First-principles data

* monoclinic hafnia, C on the O site complexed with a H interstitial (C_O–H_i): HSE06 (remark: C_O–H_i(+5) may not be converged) Eb (positive = bound) for C_O (q = +4) + H_i (q = +1) -> (C_O–H_i) (q = +5) -0.40 eV